Calculated properties

[DFT (r2SCAN)] the Σ3 (111)[1-10] symmetric tilt grain boundary in fcc Ir: largest interstitial void radius, measured to the nearest nucleus = 1.93 Å